Calculated properties

According to SCAN+rVV10, HfZr2Ti2N5 in Immm has an electronic DOS in a window of about ±0.2 eV centered on the Fermi energy of 0.397 states/eV per atom.
At the SG4 level, the (010) surface of HfSb2 in Pnnm (11.2 Å film) (remark: doubtful) shows an electronic DOS in a window of about ±0.2 eV centered on the Fermi energy of 0.458 states/eV per atom.
According to DFT (PBEsol), the (100) surface of Nb8Pt in I4/mmm (9.7 Å film) has an electronic DOS in a window of about ±0.2 eV centered on the Fermi energy of 1.221 states/eV per atom.
At the r2SCAN+rVV10 level, a (001)-oriented orthorhombic platinum silicide surface in #62 (film thickness 11.8 Å) shows an electronic DOS in a window of about ±0.2 eV centered on the Fermi energy of 0.261 states/eV per atom.
According to r2SCAN+SOC, a (110)-oriented Ta₅RhPt₄ surface in #123 (film thickness 7.9 Å) has an electronic DOS in a window of about ±0.2 eV centered on the Fermi energy of 1.040 states/eV per atom.
According to DFT (LDA), a 2D sheet of FeNiSe₄ in #12 (1L) has an electronic DOS in a window of about ±0.2 eV centered on the Fermi energy of 0.572 states/eV per atom, a spin polarization ratio near the Fermi energy of -54.40 % and a maximum site-projected spin moment of 1.494 μ_B.
According to DFT (LDA), silicon carbide (SiC) in #8 has an electronic DOS in a window of about ±0.2 eV centered on the Fermi energy of 0.147 states/eV per atom.
According to DFT (PBEsol), a (100)-oriented Pt₇Ni₄ surface in #2 (film thickness 13.6 Å) has an electronic DOS in a window of about ±0.2 eV centered on the Fermi energy of 1.626 states/eV per atom, a spin polarization ratio near the Fermi energy of -41.57 % and a maximum site-projected spin moment of 0.843 μ_B.